β-silicon nitride (#176), complex formed by B on the Si site and C on the N site (B<sub>Si</sub>–C<sub>N</sub>), charge +2, on the N site with 3 Si at 1.73 Å, atom: N with 1 C at 1.35 Å and 2 Si at 1.87 to 1.89 Å, 1.3 Å from the defect
functional: DFT (r2SCAN)
Bader charge of N (ground state): -1.79 e
change in the Bader charge of N (from the perfect crystal): 0.52 e